Relaxed structures from a DFT study of an ordered monolayer of the phosphonic acid C12H24F3O3P (R-PO(OH)2 → RPO3H* + ½ H2, R = 12,12,12-trifluorododecyl) on bare Pt(111)

They can include metastable forms, forms that only their symmetry keeps from distorting, and reference structures, such as a clean host or a free molecule. Many lattices were held, and may come from another functional. Learned potentials proposed many of the starting structures, and made any amorphous part.

A slab (12 C, 3 F, 23 H, 3 O, 1 P and 12 Pt atoms), relaxed in rev-vdW-DF2 with the first 6 atoms held:
54
Lattice="-4.1634 2.4037 0 0 -4.8075 0 0 0 42" pbc="T T F"
Pt 0 -3.205 1
Pt -1.388 -0.801 1
Pt -2.776 1.603 1
Pt -2.776 -1.603 3.266
Pt 0 -1.603 3.266
Pt -1.388 0.801 3.266
Pt -0.018 -4.488 5.555
Pt -1.373 -2.082 5.555
Pt -2.781 0.321 5.609
Pt -2.773 -2.256 7.86
Pt -4.146 0.144 7.937
Pt -1.386 0.145 7.918
O -0.11 -2.329 10.145
O -1.217 0.125 10.05
H -3.323 1.459 10.544
P -1.138 -3.309 10.722
O -2.604 -2.656 10.709
C -0.734 -3.578 12.46
H -3.882 -1.603 12.468
H -1.869 -0.606 12.55
H -0.684 -2.593 12.957
C -1.725 0.3 13.166
H -2.715 0.79 13.225
H -0.268 -0.584 14.496
C -1.256 -0.088 14.568
H -2.401 -1.919 14.701
H -1.089 -3.982 15.171
C -2.223 -1.009 15.306
H -3.208 -0.511 15.396
H -0.739 -1.905 16.6
C -1.725 -1.409 16.694
H -2.861 1.564 16.854
H -1.544 -0.497 17.296
C -2.678 -2.329 17.451
H -3.663 -1.833 17.551
H -1.177 -3.213 18.733
C -2.162 -2.717 18.836
H -3.29 0.253 19.043
H -1.974 -1.799 19.426
C -3.102 1.179 19.621
H -4.087 1.674 19.727
H -1.583 0.311 20.893
C -2.557 0.827 21.003
H -3.699 -0.99 21.329
H -2.34 -3.047 21.556
C -3.493 -0.035 21.847
H -0.299 -1.922 21.955
H -1.967 -0.896 23.144
C -2.887 -0.299 23.225
F -4.09 -2.296 23.704
H -2.617 0.645 23.716
C -3.784 -1.032 24.174
F -0.824 -2.8 24.364
F -3.226 -1.198 25.398

A slab (12 C, 3 F, 23 H, 3 O, 1 P and 12 Pt atoms), relaxed in rev-vdW-DF2 with the first 6 atoms held:
54
Lattice="-4.1634 2.4037 0 0 -4.8075 0 0 0 42" pbc="T T F"
Pt 0 -3.205 1
Pt -1.388 -0.801 1
Pt -2.776 1.603 1
Pt -2.776 -1.603 3.266
Pt 0 -1.603 3.266
Pt -1.388 0.801 3.266
Pt -0.001 -4.444 5.613
Pt -1.408 -2.041 5.56
Pt -2.76 0.362 5.558
Pt -2.783 -2.188 7.939
Pt -4.158 0.221 7.863
Pt -1.379 0.219 7.924
O -2.672 -2.247 10.149
O -1.565 0.206 10.057
H -3.621 -0.864 10.544
P -1.643 -3.227 10.725
O -0.176 -2.574 10.706
C -2.045 -3.491 12.464
H -3.06 0.886 12.472
H -0.908 -0.518 12.562
H -2.097 -2.504 12.959
H -0.063 -3.925 13.229
C -1.053 0.391 13.173
H -2.509 -0.485 14.509
C -1.519 0.009 14.578
H -0.379 -1.823 14.71
H -1.683 0.924 15.179
C -0.552 -0.912 15.315
H -3.729 1.988 15.398
H -2.03 -1.804 16.617
C -1.043 -1.309 16.706
H -4.071 -0.741 16.861
H -1.219 -0.397 17.308
C -0.088 -2.23 17.459
H -3.265 0.668 17.556
H -1.585 -3.117 18.743
C -0.601 -2.618 18.845
H -3.63 -2.047 19.052
H -0.792 -1.7 19.434
C -3.822 -1.123 19.63
H -2.84 -0.624 19.739
H -1.179 0.409 20.9
C -0.205 -3.883 21.011
H -3.226 1.51 21.327
H -0.42 -2.952 21.569
C -3.432 -2.346 21.851
H -2.463 -1.83 21.964
H -0.796 -0.812 23.141
C -4.04 2.188 23.226
H -0.146 -4.084 23.725
F -2.832 0.188 23.676
C -3.143 1.444 24.167
F -1.942 -2.728 24.372
F -3.706 1.256 25.385

A slab (12 C, 3 F, 23 H, 3 O, 1 P and 12 Pt atoms), relaxed in rev-vdW-DF2 with the first 6 atoms held:
54
Lattice="-4.1634 2.4037 0 0 -4.8075 0 0 0 42" pbc="T T F"
Pt 0 -3.205 1
Pt -1.388 -0.801 1
Pt -2.776 1.603 1
Pt -2.776 -1.603 3.266
Pt 0 -1.603 3.266
Pt -1.388 0.801 3.266
Pt -1.11 -2.545 5.552
Pt -2.516 -0.168 5.554
Pt -3.897 2.245 5.607
Pt -1.984 -3.651 7.855
Pt -3.373 -1.246 7.914
Pt -0.592 -1.232 7.933
O -0.727 -1.324 10.141
O -3.318 -1.104 10.05
H -3.218 1.211 10.539
O -2.258 -3.321 10.701
P -2.089 -1.725 10.719
C -2.108 -1.244 12.458
H -1.972 -0.151 12.464
H -0.102 -3.714 12.581
H -1.223 -1.693 12.945
H -3.468 -2.742 13.241
C -3.398 -1.639 13.182
H -3.407 0.062 14.515
C -3.475 -1.041 14.587
H -1.467 -3.514 14.758
H -2.59 -1.357 15.174
C -0.581 -3.821 15.347
H -0.644 -0.115 15.434
H -0.584 -2.092 16.646
C -0.65 -3.194 16.739
H -2.804 1.559 16.945
H -3.923 -1.094 17.322
C -1.909 -3.555 17.522
H -1.977 0.151 17.62
H -1.884 -1.815 18.805
C -1.951 -2.916 18.909
H -4.101 1.843 19.17
H -1.048 -3.217 19.476
C -3.192 1.539 19.725
H -3.258 0.439 19.834
H -3.144 -1.518 20.996
C -3.187 -2.619 21.108
H -1.161 -0.293 21.479
H -2.259 -2.903 21.639
C -0.221 -0.59 21.979
H -0.257 -1.687 22.095
H -0.179 -3.64 23.27
C -0.12 -4.734 23.353
H -3.321 -2.566 23.827
F -2.443 0.036 23.875
C -1.188 -0.336 24.322
F -1.24 -1.697 24.508
F -1.028 0.225 25.545

A slab (12 C, 3 F, 23 H, 3 O, 1 P and 12 Pt atoms), relaxed in rev-vdW-DF2 with the first 6 atoms held:
54
Lattice="-4.1634 2.4037 0 0 -4.8075 0 0 0 42" pbc="T T F"
Pt 0 -3.205 1
Pt -1.388 -0.801 1
Pt -2.776 1.603 1
Pt -2.776 -1.603 3.266
Pt 0 -1.603 3.266
Pt -1.388 0.801 3.266
Pt -1.352 -2.409 5.528
Pt -2.751 -0.029 5.543
Pt -4.153 -2.407 5.568
Pt -2.688 -3.248 7.781
Pt -4.066 -0.856 7.878
Pt -1.293 -0.843 7.874
O -1.347 -0.943 10.049
O -4.027 -0.674 10.021
H -2.079 0.59 10.462
O -2.314 -3.259 10.674
P -1.02 -2.312 10.666
C -0.628 -2.014 12.404
H -3.833 0.935 12.404
H -1.908 -0.284 12.606
H -0.458 -2.999 12.877
H -2.645 -1.786 13.176
C -1.696 -1.217 13.156
H -0.284 -0.352 14.542
C -1.261 -0.872 14.581
H -2.443 0.928 14.737
H -1.085 -1.801 15.157
C -2.259 0.009 15.326
H -3.236 -0.509 15.388
H -0.811 -3.909 16.663
C -1.794 0.392 16.73
H -2.948 -2.594 16.889
H -1.618 -0.527 17.323
C -2.771 1.294 17.479
H -3.753 0.789 17.553
H -1.305 -2.629 18.802
C -2.287 -3.138 18.879
H -3.439 -1.315 19.088
H -2.099 0.746 19.46
C -3.251 -2.246 19.657
H -0.069 -0.35 19.739
H -1.765 -1.379 20.969
C -2.736 -1.905 21.054
H -3.904 -0.104 21.373
H -2.523 -2.843 21.601
C -3.699 -1.061 21.887
H -0.501 -3.992 21.972
H -2.204 -0.202 23.221
C -3.122 -0.802 23.279
F -0.17 -1.211 23.746
H -2.86 -1.748 23.77
C -4.041 -0.076 24.211
F -1.088 -3.116 24.366
F -3.515 0.078 25.451

A slab (24 C, 6 F, 46 H, 6 O, 2 P and 28 Pt atoms), relaxed in rev-vdW-DF2 with the first 14 atoms held:
112
Lattice="-9.7146 -2.4037 0 0 -4.8075 0 0 0 42" pbc="T T F"
Pt -6.939 -5.609 1
Pt -4.163 -5.609 1
Pt -8.327 -3.205 1
Pt -5.551 -3.205 1
Pt -2.776 -3.205 1
Pt 0 -3.205 1
Pt -1.388 -0.801 1
Pt -8.327 -6.41 3.266
Pt -6.939 -4.006 3.266
Pt -4.163 -4.006 3.266
Pt -1.388 -4.006 3.266
Pt -5.551 -1.603 3.266
Pt -2.776 -1.603 3.266
Pt 0 -1.603 3.266
Pt -8.452 -4.9 5.531
Pt -1.537 -2.468 5.524
Pt -0.135 -0.079 5.506
Pt -5.696 -4.871 5.552
Pt -2.917 -4.887 5.608
Pt -7.055 -2.475 5.626
Pt -4.294 -2.502 5.564
Pt -4.617 -5.854 7.844
Pt -8.785 -3.445 7.826
Pt -0.425 -3.443 7.799
Pt -7.417 -5.872 7.937
Pt -6.027 -3.457 7.949
Pt -3.227 -3.437 7.924
Pt -1.814 -1.022 7.872
O -1.416 -1.268 9.948
O -7.646 -5.669 10.116
O -5.849 -3.769 10.077
O -3.062 -3.304 10.099
H -3.528 -4.86 10.704
H -7.946 -2.426 10.736
P -2.509 -2.01 10.732
P -7.015 -4.437 10.817
O -3.697 -0.99 11.042
O -8.124 -3.337 11.138
H -1.027 -3.264 12.029
H -5.837 -5.958 12.138
C -1.787 -2.507 12.3
C -6.455 -5.084 12.405
H -0.457 -0.812 12.435
H -4.884 -3.621 12.678
H -7.351 -5.46 12.933
H -2.565 -3.027 12.887
C -1.143 -1.368 13.096
C -5.651 -4.127 13.292
H -1.918 -0.661 13.444
H -6.307 -3.333 13.695
H -9.376 -5.102 13.912
H -4.313 -5.663 13.995
C -0.361 -1.925 14.284
C -4.972 -4.888 14.435
H -8.598 -2.753 14.39
H -3.428 -3.412 14.792
H -5.737 -5.439 15.019
H -1.054 -2.455 14.967
C -9.284 -3.29 15.076
C -4.156 -4.005 15.379
H -0.254 -0.12 15.49
H -7.814 -4.709 15.77
H -4.819 -3.265 15.868
H -2.747 -0.739 15.947
C -8.486 -3.941 16.203
C -3.401 -4.802 16.444
H -6.961 -2.414 16.406
H -1.848 -3.332 16.768
H -9.183 -4.496 16.863
H -4.122 -5.392 17.046
C -7.661 -2.979 17.054
C -2.558 -3.929 17.374
H -8.326 -2.223 17.516
H -6.209 -4.458 17.672
H -3.21 -3.191 17.881
H -1.127 -0.655 17.912
C -6.876 -3.71 18.143
C -1.777 -4.722 18.42
H -5.335 -2.215 18.436
H -0.216 -3.251 18.726
H -7.583 -4.294 18.766
H -2.482 -5.316 19.035
C -6.052 -2.798 19.049
C -0.928 -3.841 19.337
H -6.716 -2.051 19.526
H -4.617 -4.304 19.647
H -1.578 -3.097 19.838
H -9.189 -2.944 19.894
C -5.296 -3.573 20.128
C -0.161 -4.636 20.393
H -3.765 -2.085 20.484
H -6.015 -4.173 20.718
H -8.337 -5.566 20.794
H -0.872 -0.447 20.969
C -4.495 -2.674 21.071
C -9.089 -6.15 21.356
H -5.169 -1.947 21.555
H -3.038 -4.183 21.687
H -0.058 -3.017 21.822
H -7.659 -2.859 22.028
C -3.758 -3.482 22.142
F -2.086 -1.794 22.449
C -8.396 -2.156 22.452
H -4.461 -4.082 22.744
F -6.726 -5.289 22.832
H -9.127 -2.754 23.022
C -2.987 -2.621 23.107
C -7.667 -6.103 23.45
F -3.792 -1.793 23.833
F -2.254 -3.357 23.986
F -8.504 -5.261 24.124
F -6.992 -2.029 24.373

A slab (24 C, 6 F, 46 H, 6 O, 2 P and 28 Pt atoms), relaxed in rev-vdW-DF2 with the first 14 atoms held:
112
Lattice="-9.7146 -2.4037 0 0 -4.8075 0 0 0 42" pbc="T T F"
Pt -6.939 -5.609 1
Pt -4.163 -5.609 1
Pt -8.327 -3.205 1
Pt -5.551 -3.205 1
Pt -2.776 -3.205 1
Pt 0 -3.205 1
Pt -1.388 -0.801 1
Pt -8.327 -6.41 3.266
Pt -6.939 -4.006 3.266
Pt -4.163 -4.006 3.266
Pt -1.388 -4.006 3.266
Pt -5.551 -1.603 3.266
Pt -2.776 -1.603 3.266
Pt 0 -1.603 3.266
Pt -8.357 -4.801 5.493
Pt -0.046 -4.784 5.527
Pt -6.949 -2.4 5.499
Pt -5.534 -4.782 5.559
Pt -2.795 -4.818 5.603
Pt -4.179 -2.385 5.557
Pt -1.396 -2.385 5.603
Pt -7.014 -5.582 7.748
Pt -8.386 -3.181 7.754
Pt -5.643 -3.193 7.847
Pt -2.846 -3.166 7.843
Pt -4.241 -5.586 7.949
Pt -0.038 -3.158 7.877
Pt -1.461 -0.745 7.933
O -5.933 -3.105 9.914
O -9.288 -5.842 10.018
O -4.378 -5.812 10.076
O -1.302 -0.599 10.128
H -7.51 -5.807 10.592
H -1.686 -2.131 10.701
P -5.455 -1.887 10.732
P -0.725 -4.13 10.777
O -1.881 -3.068 11.033
O -6.726 -5.849 11.21
H -4.078 -3.331 11.918
H -9.001 -2.969 12.137
C -4.795 -2.566 12.263
C -0.083 -4.644 12.378
H -8.605 -5.253 12.635
H -3.354 -1.004 12.662
H -5.631 -3.097 12.753
H -0.88 -0.395 12.901
C -9.236 -5.916 13.249
C -4.103 -1.594 13.222
H -4.832 -5.677 13.634
H -0.348 -2.897 13.646
H -2.72 -3.096 13.91
H -7.637 -2.361 13.956
C -8.39 -6.481 14.388
C -3.413 -2.356 14.357
H -7.019 -4.818 14.561
H -1.92 -0.842 14.764
H -4.165 -2.947 14.917
H -9.024 -2.296 15.049
C -7.663 -5.429 15.224
C -2.642 -1.465 15.33
H -8.392 -4.728 15.676
H -3.333 -5.557 15.816
H -6.112 -1.985 15.849
H -1.212 -2.986 15.901
C -6.815 -6.075 16.318
C -1.885 -2.258 16.396
H -5.351 -4.493 16.552
H -0.364 -0.762 16.75
H -2.602 -2.867 16.983
H -7.472 -1.88 16.968
C -6.024 -5.101 17.189
C -1.068 -1.38 17.342
H -6.715 -4.382 17.671
H -4.527 -1.743 17.766
H -9.328 -5.297 17.871
H -1.738 -0.66 17.853
C -5.208 -5.827 18.257
C -0.281 -2.174 18.384
H -3.692 -4.307 18.564
H -8.476 -3.072 18.72
H -5.892 -1.633 18.878
H -0.981 -2.79 18.984
C -4.395 -4.912 19.171
C -9.171 -3.694 19.319
H -5.07 -4.184 19.663
H -2.937 -1.6 19.744
H -7.685 -5.18 19.842
H -0.126 -0.575 19.836
C -3.623 -5.691 20.237
C -8.381 -4.489 20.357
H -2.081 -4.22 20.621
H -6.88 -2.979 20.758
H -4.333 -1.501 20.818
H -9.074 -5.131 20.93
C -2.832 -4.797 21.192
C -7.601 -3.597 21.324
H -3.509 -4.06 21.655
H -8.294 -2.897 21.821
H -6.127 -5.098 21.923
H -1.41 -1.511 21.862
C -2.137 -0.8 22.289
C -6.859 -4.413 22.384
F -0.45 -3.944 22.651
F -5.201 -2.72 22.734
H -2.867 -1.389 22.868
H -7.56 -5.032 22.97
C -1.392 -4.75 23.277
C -6.108 -3.558 23.37
F -2.213 -3.902 23.961
F -6.93 -2.741 24.089
F -0.71 -0.682 24.193
F -5.387 -4.299 24.253

A slab (24 C, 6 F, 46 H, 6 O, 2 P and 28 Pt atoms), relaxed in rev-vdW-DF2 with the first 14 atoms held:
112
Lattice="-9.7146 -2.4037 0 0 -4.8075 0 0 0 42" pbc="T T F"
Pt -6.939 -5.609 1
Pt -4.163 -5.609 1
Pt -8.327 -3.205 1
Pt -5.551 -3.205 1
Pt -2.776 -3.205 1
Pt 0 -3.205 1
Pt -1.388 -0.801 1
Pt -8.327 -6.41 3.266
Pt -6.939 -4.006 3.266
Pt -4.163 -4.006 3.266
Pt -1.388 -4.006 3.266
Pt -5.551 -1.603 3.266
Pt -2.776 -1.603 3.266
Pt 0 -1.603 3.266
Pt -8.362 -4.445 5.545
Pt -5.543 -4.447 5.53
Pt -2.742 -4.444 5.593
Pt -0.014 -4.441 5.567
Pt -6.925 -2.045 5.558
Pt -4.162 -2.04 5.586
Pt -1.413 -2.039 5.64
Pt -9.703 -4.623 7.914
Pt -6.937 -4.631 7.851
Pt -4.207 -4.648 7.876
Pt -8.32 -2.211 7.852
Pt -5.589 -2.214 7.93
Pt -1.433 -4.65 7.97
Pt -2.797 -2.272 7.973
O -9.486 -4.567 10.033
O -3.057 -2.633 10.119
O -1.184 -4.786 10.206
O -5.634 -2.152 10.151
O -8.379 -2.24 10.346
H -7.436 -2.55 10.452
P -9.669 -3.179 10.645
H -3.003 -4.985 10.687
P -4.254 -1.986 10.819
O -3.913 -5.239 11.019
H -8.382 -5.146 12.274
H -5.062 -3.587 12.328
C -9.676 -3.418 12.43
C -4.496 -2.655 12.484
H -2.497 -3.471 12.662
H -0.905 -1.539 12.658
H -7.54 -3.671 12.774
C -8.476 -4.247 12.91
H -0.001 -0.023 12.917
H -5.157 -1.944 13.015
C -3.236 -2.956 13.303
H -2.769 -2.012 13.642
H -4.071 -4.752 14.148
H -7.411 -6.445 14.21
C -8.62 -4.659 14.374
H -9.585 -5.187 14.503
C -3.57 -3.834 14.513
H -1.614 -4.738 14.716
H -6.523 -5.028 14.793
C -7.492 -5.56 14.873
H -8.682 -3.756 15.013
H -4.31 -3.315 15.153
C -2.361 -4.232 15.359
H -1.863 -3.324 15.752
H -3.248 -1.242 16.125
H -6.519 -3.017 16.179
C -7.712 -6.022 16.313
H -8.69 -6.54 16.379
C -2.731 -5.153 16.522
H -0.802 -1.312 16.72
C -6.621 -2.14 16.849
H -5.643 -1.619 16.82
H -7.796 -5.136 16.973
H -3.468 -4.642 17.173
C -1.536 -0.79 17.366
H -1.012 -4.706 17.763
H -2.462 -2.591 18.129
H -5.704 -4.42 18.191
H -7.887 -3.138 18.286
C -6.908 -2.618 18.271
C -1.929 -1.704 18.526
H -0.021 -2.709 18.734
C -5.84 -3.543 18.855
H -4.864 -3.018 18.873
H -7.027 -1.738 18.934
H -2.66 -1.18 19.174
C -0.745 -2.167 19.375
H -0.203 -1.282 19.763
H -7.167 -4.542 20.238
H -1.712 -3.939 20.156
H -4.992 -5.817 20.297
C -6.196 -4.011 20.265
C -1.165 -3.056 20.544
H -9 -6.512 20.79
C -5.142 -4.91 20.911
H -4.174 -4.38 20.941
H -6.357 -3.128 20.909
H -1.89 -2.51 21.177
C -9.706 -5.926 21.407
H -9.149 -5.05 21.781
H -0.977 -0.475 22.242
H -6.463 -5.937 22.315
C -5.558 -5.31 22.33
F -4.086 -2.391 22.378
C -0.469 -4.368 22.589
F -8.077 -3.078 22.827
H -5.791 -4.421 22.938
C -4.504 -1.271 23.075
H -1.194 -3.811 23.205
F -3.371 -5.339 23.298
C -9.073 -2.394 23.51
F -8.453 -6.146 24.115
F -4.938 -1.712 24.286
F -9.51 -3.229 24.49

A slab (24 C, 6 F, 46 H, 6 O, 2 P and 28 Pt atoms), relaxed in rev-vdW-DF2 with the first 14 atoms held:
112
Lattice="-9.7146 -2.4037 0 0 -4.8075 0 0 0 42" pbc="T T F"
Pt -6.939 -5.609 1
Pt -4.163 -5.609 1
Pt -8.327 -3.205 1
Pt -5.551 -3.205 1
Pt -2.776 -3.205 1
Pt 0 -3.205 1
Pt -1.388 -0.801 1
Pt -8.327 -6.41 3.266
Pt -6.939 -4.006 3.266
Pt -4.163 -4.006 3.266
Pt -1.388 -4.006 3.266
Pt -5.551 -1.603 3.266
Pt -2.776 -1.603 3.266
Pt 0 -1.603 3.266
Pt -8.321 -4.809 5.507
Pt -2.793 -4.784 5.548
Pt -9.705 -2.416 5.5
Pt -1.412 -2.408 5.522
Pt -5.543 -4.796 5.574
Pt -6.924 -2.423 5.582
Pt -4.17 -2.37 5.6
Pt -6.981 -5.591 7.817
Pt 0 -3.207 7.776
Pt -1.374 -0.789 7.787
Pt -4.165 -5.618 7.902
Pt -8.38 -3.213 7.867
Pt -5.61 -3.178 7.904
Pt -2.718 -3.186 7.868
O -4.072 -5.434 10.02
O -5.381 -3.218 9.986
O -2.752 -3.231 10.002
O -8.782 -3.275 10.219
P -4.086 -3.944 10.444
H -8.353 -6.633 10.502
O -7.982 -5.677 10.598
H -1.337 -2.796 10.768
P -8.865 -4.494 11.129
O -0.607 -2.594 11.452
C -4.103 -3.803 12.241
H -2.133 -4.758 12.31
H -4.032 -2.713 12.414
H -7.351 -3.329 12.473
H -5.1 -4.119 12.585
C -8.166 -4.031 12.728
H -6.889 -5.754 12.969
C -2.984 -4.553 12.984
H -3.358 -5.541 13.307
H -8.931 -3.453 13.275
C -7.607 -5.178 13.58
H -1.97 -2.851 13.826
H -8.414 -5.879 13.863
C -2.482 -3.762 14.193
H -0.751 -0.218 14.45
H -6.244 -3.805 14.537
C -6.906 -4.642 14.831
H -3.343 -3.413 14.797
H -5.346 -1.335 14.892
C -1.533 -4.56 15.082
H -7.656 -4.201 15.517
H -2.082 -0.595 15.547
C -6.071 -5.675 15.59
H -0.263 -2.921 15.697
H -6.716 -1.689 15.958
C -0.863 -3.723 16.17
H -4.677 -4.222 16.364
H -8.955 -2.708 16.481
C -5.313 -5.04 16.756
H -1.637 -3.204 16.769
H -3.747 -1.725 16.873
C -9.689 -6.957 17.094
H -6.036 -4.552 17.439
H -8.302 -5.387 17.641
C -4.44 -1.197 17.558
H -0.59 -0.516 17.597
H -5.071 -1.982 18.018
C -8.941 -6.139 18.145
H -2.991 -4.52 18.166
H -7.376 -2.791 18.462
C -3.637 -5.284 18.642
H -9.667 -5.561 18.749
H -2.056 -1.939 18.873
C -8.084 -2.194 19.07
H -4.334 -4.716 19.292
C -2.78 -1.395 19.511
H -6.624 -5.495 19.602
H -8.733 -2.931 19.584
H -3.417 -2.171 19.975
C -7.306 -6.2 20.113
H -1.384 -4.668 20.138
H -5.821 -2.923 20.473
C -2.035 -0.627 20.604
H -8.006 -5.576 20.699
H -0.407 -2.021 20.941
C -6.506 -2.285 21.062
H -2.766 -4.875 21.214
C -1.201 -1.518 21.525
H -4.972 -5.625 21.575
H -7.19 -2.969 21.594
H -1.838 -2.312 21.946
C -5.698 -1.475 22.079
H -9.588 -7.162 22.286
F -4.087 -3.224 22.369
H -6.351 -5.641 22.69
C -0.575 -0.713 22.666
F -8.544 -4.718 23.01
C -4.924 -2.341 23.036
H -1.35 -4.991 23.243
C -9.53 -3.974 23.644
F -5.732 -3.11 23.819
F -4.122 -1.612 23.862
F -0.616 -2.475 24.28
F -8.903 -3.241 24.599

A slab (12 C, 3 F, 23 H, 3 O, 1 P and 16 Pt atoms), relaxed in rev-vdW-DF2 with the first 8 atoms held:
58
Lattice="-5.5512 0 0 0 -4.8075 0 0 0 42" pbc="T T F"
Pt -2.776 -3.205 1
Pt 0 -3.205 1
Pt -4.163 -0.801 1
Pt -1.388 -0.801 1
Pt -4.163 -4.006 3.266
Pt -1.388 -4.006 3.266
Pt -2.776 -1.603 3.266
Pt 0 -1.603 3.266
Pt -4.297 -2.474 5.548
Pt -1.507 -2.509 5.544
Pt -2.896 -0.093 5.524
Pt -0.113 -0.082 5.62
Pt -3.151 -3.461 7.829
Pt -1.794 -1.055 7.846
Pt -0.409 -3.472 7.93
Pt -4.543 -1.055 7.919
O -4.308 -1.296 10.047
O -0.465 -3.281 10.113
H -0.916 -4.796 10.644
P -5.496 -1.968 10.749
O -1.159 -0.942 10.883
H -3.715 -4.038 11.807
H -2.873 -2.585 12.363
C -5.025 -2.4 12.431
C -3.744 -3.234 12.567
H -0.341 -2.949 12.842
H -4.944 -1.461 13.005
H -2.016 -0.364 13.488
C -3.659 -3.84 13.973
H -4.472 -4.583 14.091
C -2.32 -4.494 14.311
H -1.542 -3.709 14.374
H -3.874 -3.055 14.724
H -0.553 -1.597 15.252
H -3.07 -1.297 15.547
C -2.355 -0.457 15.632
C -0.992 -0.992 16.071
H -0.298 -0.142 16.227
H -2.76 -4.609 16.429
H -4.742 -2.896 17.034
H -1.709 -2.713 17.168
C -1.056 -1.836 17.343
C -5.239 -2.312 17.834
H -4.588 -1.433 18.014
H -1.545 -1.251 18.146
H -3.44 -4.207 18.864
H -0.399 -4.048 18.916
C -5.323 -3.156 19.105
C -3.954 -3.595 19.628
H -3.318 -2.709 19.798
H -0.298 -2.583 19.892
F -1.982 -0.718 20.642
H -4.648 -0.516 20.772
C -4.076 -4.393 20.929
C -2.747 -4.78 21.522
H -4.611 -3.813 21.699
F -1.983 -3.696 21.86
F -2.887 -0.73 22.646

A slab (12 C, 3 F, 23 H, 3 O, 1 P and 16 Pt atoms), relaxed in rev-vdW-DF2 with the first 8 atoms held:
58
Lattice="2.7756 4.8075 0 -2.7756 4.8075 0 0 0 42" pbc="T T F"
Pt 0 1.603 1
Pt -1.388 4.006 1
Pt 1.388 4.006 1
Pt 0 6.41 1
Pt 0 3.205 3.266
Pt -1.388 5.609 3.266
Pt 1.388 5.609 3.266
Pt 0 8.012 3.266
Pt -1.384 2.408 5.547
Pt -2.763 4.806 5.537
Pt -1.369 7.214 5.541
Pt -0.006 4.816 5.583
Pt 0.055 1.596 7.811
Pt 1.447 3.996 7.824
Pt -1.32 4.008 7.9
Pt 0.06 6.392 7.91
O -1.535 4.006 10.006
O 0.04 6.503 10.04
H 0.145 1.66 10.405
P 0.985 7.49 10.752
O -0.408 1.976 11.167
H -0.806 8.147 12.083
H -1.714 5.103 12.329
C 0.245 7.909 12.336
H 0.227 6.999 12.962
C -1.88 4.291 13.055
H -0.885 4.001 13.443
H 1.759 4.951 13.798
H 0.546 2.076 13.989
C -2.766 4.805 14.191
C 0.491 1.317 14.793
H -0.074 8.843 14.984
H -1.251 6.007 15.178
H 1.32 6.712 15.53
H 0.019 3.934 15.688
C -0.418 1.824 15.914
C 0.005 3.175 16.493
H -0.455 1.071 16.726
H 1.049 3.107 16.861
H -1.947 3.698 17.27
H -0.548 5.781 17.408
C -0.899 3.652 17.629
C -0.5 5.012 18.204
H -0.893 2.897 18.441
H 0.559 4.974 18.528
H 0.347 0.678 19.077
H -1.094 7.586 19.255
C -1.367 5.436 19.389
C -0.945 6.776 19.992
H -1.318 4.656 20.171
H 0.135 6.747 20.219
H -0.025 2.363 21.087
F 1.312 4.661 21.087
C 1.059 2.286 21.276
C 1.489 3.575 21.922
H -1.573 6.295 22.024
F 0.043 8.383 22.26
F 0.788 3.848 23.058

A slab (12 C, 3 F, 23 H, 3 O, 1 P and 16 Pt atoms), relaxed in rev-vdW-DF2 with the first 8 atoms held:
58
Lattice="-5.5512 0 0 0 -4.8075 0 0 0 42" pbc="T T F"
Pt -2.776 -3.205 1
Pt 0 -3.205 1
Pt -4.163 -0.801 1
Pt -1.388 -0.801 1
Pt -4.163 -4.006 3.266
Pt -1.388 -4.006 3.266
Pt -2.776 -1.603 3.266
Pt 0 -1.603 3.266
Pt -1.404 -2.448 5.52
Pt -2.802 -0.048 5.528
Pt -4.194 -2.425 5.551
Pt -0.003 -0.019 5.6
Pt -2.832 -3.304 7.801
Pt -1.464 -0.901 7.81
Pt -0.087 -3.323 7.889
Pt -4.203 -0.907 7.922
O -0.298 -3.007 9.963
O -4.113 -1.045 10.137
H -3.791 -4.29 10.77
P -4.749 -2.303 10.777
O -3.62 -3.367 11.143
H -0.664 -0.955 11.998
H -1.359 -3.432 12.246
C -5.535 -1.77 12.308
C -0.772 -2.887 13.004
H -4.768 -1.323 12.968
H -0.071 -3.609 13.462
H -2.397 -1.596 13.589
H -3.135 -3.976 13.889
C -1.735 -2.347 14.062
C -2.588 -3.447 14.695
H -1.173 -1.806 14.85
H -1.927 -4.202 15.164
H -4.248 -2.178 15.264
H -4.987 -4.571 15.561
C -3.584 -2.931 15.732
C -4.435 -4.036 16.36
H -3.037 -2.393 16.532
H -3.772 -4.791 16.824
H -0.534 -2.761 16.94
H -1.314 -0.325 17.243
C -5.426 -3.521 17.403
C -0.731 -4.62 18.035
H -4.871 -2.987 18.2
H -0.075 -0.585 18.475
H -2.346 -3.324 18.658
H -3.123 -0.901 18.998
C -1.683 -4.089 19.106
C -2.536 -0.367 19.767
H -1.101 -3.564 19.887
H -1.88 -1.112 20.247
H -4.186 -3.866 20.335
F -5.017 -1.599 20.708
C -3.48 -4.568 20.806
H -2.917 -3.997 21.563
C -4.3 -0.772 21.557
F -3.538 -1.599 22.333
F -5.221 -0.185 22.377
